With transition-state theory with Eckart tunneling on ωB97M-V//ωB97X-D3(BJ), we obtain for the gas-phase abstraction Al(CH3CH(CH3)O)(CH3)2 + Cl → Al(CH3CH(CH3)O)(CH2)(CH3) + HCl (remark: overstated, as the saddle lies below the reactants; the pair may be trapped as a complex) a base-10 logarithm of the limiting high-pressure rate constant k∞ in cm³ molecule⁻¹ s⁻¹ at 100 °C of -9.5, a base-10 logarithm of the limiting high-pressure rate constant k∞ in cm³ molecule⁻¹ s⁻¹ at 200 °C of -9.8, a base-10 logarithm of the limiting high-pressure rate constant k∞ in cm³ molecule⁻¹ s⁻¹ at 300 °C of -10.1 and a base-10 logarithm of the limiting high-pressure rate constant k∞ in cm³ molecule⁻¹ s⁻¹ at 400 °C of -10.4. With DD-RSH-CAM, we obtain for Cd-site Fe (Fe_{Cd}) in ordered Mg0.75Cd0.25Te [#215] (alloy with ordered site occupancies) (remark: this method missed its lab check on levels) a full width at half maximum of the emission band at room temperature for electron capture at charge +1 of 0.30 eV. Calculations on Bi diffusion by exchange with a vacancy in NbC [#225] (substitutional on the Nb site, paired with V_Nb) with PBEsol on r²SCAN geometries (remark: not checked against measurements; the ideal crystal is unstable in this method; the host rearranges differently round the pair and the lone vacancy) yield a solute–vacancy binding energy (positive = attractive) of 0.73 eV. With harmonic transition-state theory on RPBE//rev-vdW-DF2, we obtain for the reaction Hf(NH2)Cp2Cl* → Hf(NH2)Cp2* + Cl* on Hf/N-terminated HfN(100) (remark: a lower minimum than the products' lies just after the saddle) a log10 of the reverse rate constant in s⁻¹ at 300 °C, per site at unit coverages of 7.2. With r2SCAN, we obtain for As on Ge's site next to Si on Ge's site in diamond-cubic Ge [Fd-3m] (at the measured lattice, charge +1, C3v symmetry, local vibrational mode: the 2nd highest of 2, mainly a stretch of As-Si) a change in harmonic wavenumber when the defect's silicon-28 atom is replaced by silicon-30 of -9.2 cm⁻¹. With optB88-vdW//rev-vdW-DF2, we obtain for Ir(cod) adsorbed on Ir(100) (cod: 1,5-cyclooctadiene) (remark: the same calculation in rev-vdW-DF2 missed its lab check) a formation energy referenced to solid Ir and gas-phase CH4 and H2 of 5.64 eV. Calculations on an O atom (bonded to 1 In and 3 Zn; 3.55 Å from the defect) at interstitial H (charge -1; as H on metal; nearest metals In at 1.8 Å, In at 1.9 Å, Zn at 2.9 Å, Zn at 3.0 Å and Zn at 3.2 Å) in amorphous indium zinc oxide with an atomic In:Zn ratio of 1:1 with HSE06 on r²SCAN geometries (remark: such values missed their lab check; a learned potential made the glass; usually not the lowest form at this charge) yield an oxygen-17 quadrupolar coupling C_Q of 2.99 MHz. With optB88-vdW//rev-vdW-DF2, we obtain for the reaction 3 Zn(C2H5)2(g) + MoOCl3(g) → Mo(s) + 3 Zn(C2H5)Cl(g) + 5/2 C2H4(g) + CO(g) + 5/2 H2(g) (remark: this method missed its lab check, putting depositions too far uphill) a reaction energy without zero-point or thermal corrections of 1.64 eV, a Gibbs free energy change at 200 °C for gaseous reactants and products each at 1 bar of -2.03 eV, a Gibbs free energy change at 300 °C for gaseous reactants and products each at 1 bar of -2.66 eV and a Gibbs free energy change at 400 °C for gaseous reactants and products each at 1 bar of -3.29 eV. With r²SCAN+rVV10, we obtain for the band of the N-H stretch of weakly hydrogen-bonded NH bonded to Al and Hf (one mode per cell) at the reacting site before the step N-H* + N-Hf(NH2)3* → (N)2Hf(NH2)2* + NH3 (earlier: HfCl4 binds at N-H and loses Cl as HCl, then NH3 replaces the grafted group's Cl with NH2, releasing HCl (three times)) on NH2/H-terminated AlN(10-10) (one NH2 on each surface Al, one H on each surface N) (cell area 0.9 nm²) an average length of the stretching bonds of 1.020 Å, a bond-projected interatomic force constant in Cartesian coordinates of 39.4 eV/Å² and a H-bond length d(H···N) of 2.27 Å. Calculations on an added Ti atom in Ti5Si3 [#193] (occupying a Si site after displacing its Si atom) with LAK + defect scattering theory (remark: not checked against measurements; only the initial slope, as a whole at.% may add far less; less reliable, as a host atom has left its site) yield a Δρ0,avg/c in the dilute limit of 121 μΩ cm per at.%. With r²SCAN with HSE06 band edges + a polaron self-interaction correction, we obtain for Zn-site Bi (Bi_{Zn}) in ordered Mg0.25Zn0.75Se [#215] (alloy with ordered site occupancies) a ZPL (h⁺ capture at q = 0) of 1.94 eV, a lattice reorganization energy λ (h⁺ capture, initial q = 0) of 0.77 eV, an avg. phonon energy (h⁺ capture at q = 0) of 15 meV, a lower bound on the Huang–Rhys factor S for hole capture in charge state 0 of 52.3, a classical barrier ΔEb for non-radiative hole capture in the 0 charge state of 0.44 eV and a PL FWHM (300 K, hole capture, initial charge 0) of 0.48 eV. With r²SCAN+rVV10 on rescaled r²SCAN geometries, we obtain for Cl bound to the W vacancy in W2C [#162] (remark: not checked against measurements) a common logarithm of the vacancy content per matrix atom that puts half of the Cl in Cl–vacancy complexes at 100 °C of -53.4, a common logarithm of the vacancy content per matrix atom that puts half of the Cl in Cl–vacancy complexes at 400 °C of -29.9 and a common logarithm of the vacancy content per matrix atom that puts half of the Cl in Cl–vacancy complexes at 800 °C of -19.0. With PBEsol ΔSCF on r²SCAN+rVV10 geometries, we obtain for a C atom (in a molecule with no bond to the surface; bonded to H, 2 C and Ru; one of 10 alike) of intact adsorbed RuCp2 on hydroxylated α-Al2O3(0001) surface with 15.3 bridging OH groups per nm² (adsorption density 0.73 nm⁻²) (remark: its lab check passed, but had no case like this) a C 1s binding energy (referenced to the vacuum level of the adsorbate-free surface, calibrated to one measured line) of 289.32 eV. Calculations on Ti-site Y (Y_{Ti}) in TiSi [#62] (chemical-potential range limited by precipitation of the pure elements or by vacancies forming spontaneously, without other compounds as competing phases) with RPBE on r²SCAN geometries (remark: not checked against measurements) yield a dissolution energy of Y from bulk Y (Ti-rich) of 1.03 eV and a dissolution energy of Y from bulk Y (Si-rich) of -0.45 eV. Calculations on a RuO2(001) slab [#136] (rutile structure, 15.5 Å thick slab, 1×1 relaxation cell, cut between planes separated by 1.55 Å, mixed Ru/O termination on both surfaces, Ru site 0.07 Å below the outermost atom) with r2SCAN yield an outward relaxation relative to the bulk-terminated position of -0.15 Å, a lateral displacement relative to the bulk-terminated position of 0.00 Å, a partial charge from Bader analysis of 1.66 e and a minimum Ru-O distance of 1.826 Å. With r²SCAN+rVV10, we obtain for ferroelectric t-PbZr0.5Ti0.5O3(001) (P4mm) between (001)-oriented gold plates with no voltage across them (17 cation planes thick, ending in (Zr,Ti)O2, ordered alloy, fcc Au strained to fit the film, abrupt single-domain model, planes counted from the interface that the polarization points away from) (remark: not checked against measurements) an average atoms-in-molecules (AIM) charge per cation in cation layer 13 of 2.47 e, an average atoms-in-molecules (AIM) charge per cation in cation layer 14 of 1.40 e, an average atoms-in-molecules (AIM) charge per cation in cation layer 15 of 2.47 e, an average atoms-in-molecules (AIM) charge per cation in cation layer 16 of 1.41 e and an average atoms-in-molecules (AIM) charge per cation in cation layer 17 of 2.37 e. With optB88-vdW//rev-vdW-DF2, we obtain for H transfer to the surface (Si2H6* → SiH3SiH2* + H*) on the Si-terminated (112) slab of tetragonal WSi2 with a preadsorbed F layer of 16.9 atoms nm⁻² (surface cell area 1.24 nm²) (remark: the same calculation in rev-vdW-DF2 missed its lab check on clean surfaces' barriers; the layer has a lower arrangement that the search missed; the surface itself rearranges; counts from the reactant's rearranged layer; the top may be too high, as its layer is in a higher form than the reactant's; may include a further rebuilding of the surface; it binds differently on the clean surface) a coverage-induced shift of the transition-state energy from its clean-surface value, both relative to the gas phase of 1.24 eV. With r2SCAN, we obtain for Zn-site Mn (Mn_{Zn}) in GaInZnO4 [#160] (ordered structure, charge state +1, 4 unpaired electrons) a Mn displacement from the ideal lattice site of 0.17 Å. With r²SCAN+rVV10, we obtain for a surface O atom (bonded to 2 Ga, and to Si of the adsorbate; level with the adsorbate-free surface's top heavy atom) beside reacted Si2H6 (split into H5Si2 (on O) and H (on Ga)) on bare (010) face of beta-Ga2O3 (adsorption density 0.73 nm⁻²) (remark: the surface is metastable, as it has a lower form; other products may be lower) a minimum bond distance r_min(O–Ga) of 1.96 Å, a largest bond length d(O–Ga) of 2.00 Å and a distance from surface O to the bonded Si atom of the adsorbate of 1.66 Å. Calculations on non-crystalline Ir30Ta45N25 (generated by melt quenching) with LDA on PBEsol geometries (remark: a learned potential made the glass) yield a g(EF) of 0.49 states/(eV atom). With HSE06 on r²SCAN geometries, we obtain for Co substituting for C at the Lomer dislocation in C [#227] (Burgers vector 1/2⟨110⟩, line along ⟨110⟩, glide plane (001), core structure: 5/7 ring, one defect per 10.1 Å of line) (remark: not checked against measurements; the crystal between the cell's cores is strongly sheared) a ground-state charge of the core-segregated defect with EF at the middle of the band gap of -1 e, a most stable charge state in the bulk with the Fermi level at mid-gap of 0.00 e, a +1/0 charge-state transition energy at the dislocation core, referenced to the bulk valence band edge of 0.31 eV, a 0/-1 charge-state transition energy at the dislocation core, referenced to the bulk valence band edge of 2.20 eV, a -1/-2 charge-state transition energy at the dislocation core, referenced to the bulk valence band edge of 4.16 eV and a bulk defect level (+1/0) above Ev of 1.86 eV. Calculations on an ordered monolayer of the phosphonic acid C7H9O3P (R-PO(OH)2 → RPO3H* + ½ H2, R = benzyl) on pristine Ru(0001) (coverage 3.97 molecules nm⁻², 2 per surface cell) with rev-vdW-DF2 (remark: not checked against measurements) yield a ΔE_rxn per molecule (vs uncoated surface + gas, negative if favourable) of -2.46 eV, a SAM formation energy per area vs the unfunctionalized surface and gas-phase precursor (favorable when negative) of -9.8 eV/nm² and a work function of the bare surface of 5.39 eV. With r2SCAN, we obtain for calcium-doped Hf0.5Zr0.5O2 in the polar Pca2_1 phase, Ca on 6.25% of cation sites with compensating V_O on 3.12% of O sites ((001) epitaxial film, biaxial strain of 0%, alloy modelled by one Hf15Zr15Ca2O62 SQS, spatially uniform switching via a tetragonal structure) (remark: the same calculation in r2SCAN+rVV10 missed its lab check; real films switch at far lower fields) an intrinsic Ec from the steepest slope of the path (forward) of 8.4 MV/cm and a backward intrinsic coercive field (maximum-slope estimate from the switching path) of 2.5 MV/cm. Calculations on the aqueous cleavage of the Si-N bond of Si(NH2)F2-N(SiH3)2 (a cluster model of silicon nitride) by HF with HCl (3 further explicit waters, etchant at 1 mol/L, its parts already together, associative path) with ωB97M-V/SMD//B3LYP-D4 (remark: this method missed its lab check; a structure keeps a stray imaginary mode) yield a ΔG of TS5 (Si–N cleavage) vs. separated reactants at 25 °C of -58.5 kJ/mol. Calculations on the band of the scissor of SiH2 bonded to Cl and O (one mode per cell) at the reacting site after the step O-SiMe3* + SiH2Cl2 → O-SiH2Cl* + SiMe3Cl (earlier: SiMe3(NMe2) binds at O-H and loses NMe2 as HNMe2) on hydroxylated α-cristobalite SiO2(101) (single silanols, 4.9 OH/nm²) (cell area 1.6 nm²) with r²SCAN+rVV10 (remark: such values missed their lab check in r2SCAN+rVV10; the product may have lower forms) yield a harmonic frequency of 986 cm⁻¹. Calculations on Cl hopping between interstitial positions in Al2Pt [#225] (Cl on a Pt site with the Pt atom pushed out at rest, highest saddle for 3D diffusion, Cl coordinated by 2 Al and 2 Pt, host Al displaced from lattice sites) with r2SCAN yield a minimum Cl-Al distance of 2.26 Å, a minimum Cl-Pt distance of 2.52 Å, an off-center displacement of Cl from the vacancy at the nearest ideal Al site of 1.63 Å and a chlorine hopping distance of 1.45 Å. With PBEsol with a finer k-mesh on r²SCAN+rVV10 geometries, we obtain for a parallel-plate capacitor of wurtzite-type Ga0.67Sc0.33N(0001) with both Ag(111) plates grounded (single-domain film of 8 cation layers, minority cations ordered in zigzag chains, sharp interfaces, fcc Ag electrodes strained to the film lattice) (remark: the same calculation in HSE06 missed its lab check) an n-type SBH (polarization away from the interface) of 2.06 eV, a Φn (P pointing toward the interface) of 1.36 eV, a p-type SBH (polarization away from the interface) of 0.95 eV and a hole SBH at the interface on the head side of the polarization vector of 1.65 eV. Calculations on a C atom (bonded to 3 C at 1.45 to 1.54 Å; 1.4 Å from the defect's centre; 1.3 Å into the 4H-SiC from the interface at the Si face (0001) of 4H-SiC) at a regular C-C bond with added 2 F (charge +1; spin moment 1 μB; 0.1 Å into the 4H-SiC from the interface at the Si face (0001) of 4H-SiC) in a stack of SiO2 on the polar planes of SiC (4H polytype, model 4) with HSE06 (remark: one small model of the interface; the passivant doesn't stay bonded at the defect; a bond of the stack has broken; the named bond stays whole, and another breaks) yield a ground-state C partial charge from intrinsic atomic orbitals of 0.24 e. Calculations on polar orthorhombic (Pca21) ZrO2 with Lu on 6.25% of the cation sites and compensating vacancies on 1.56% of the O sites ((001) film at +2% biaxial strain, one quasi-random Zr30Lu2O63 cell, uniform polarization reversal with oxygen crossing the cation planes, through Pbcm) with r²SCAN+rVV10 yield a volume per cation site (TS) of 33.94 Å³ and a computed bandgap (at the transition state) of 3.25 eV. With DD-r²SCAN + one-dimensional multiphonon theory with HSE06 coupling, we obtain for a vacancy of C in 3C-SiC [F-43m] (net spin 1 μB at charge +1 and 0 μB at charge 0) (remark: a lower electronic state was found; such values missed their lab check badly, and real capture can be far faster) a direct multiphonon-emission cross section for valence-band hole capture at room temperature, q = 0 of 2.1e-20 cm². Calculations on Hf_Zn at the 180° (21-30) domain wall in wurtzite ZnO (IDB* structure, kink-kink separation 2.5 cells, kink-mediated wall motion using the existing kinks, defect charge state q = +2, areal density 1/(89 Å²) on the wall) with r²SCAN on r²SCAN+rVV10 geometries (remark: not checked against measurements; uncorrected for its images' field, which can attract the wall) yield an energy of attraction between the defect and the domain wall (negative if they repel) of 0.289 eV and an absolute energy difference between the two domains of 0.000 eV. With transition-state theory on RPBE//r²SCAN+rVV10, we obtain for the reaction Sb(CH3)3(g) → Sb(CH3)2* + CH3* (dissociative adsorption) at the two atoms of one dimer (bare Si and bare Si) on otherwise H-terminated Si(001)-(2×1) (2.36 nm² supercell) (remark: r2SCAN+rVV10 missed its lab check on barriers) a lg(k/s⁻¹) for passage over the barrier from the adsorbed state at 800 °C of 6.5 and a lg(k/s⁻¹) for passage over the barrier from the adsorbed state at 1000 °C of 7.5.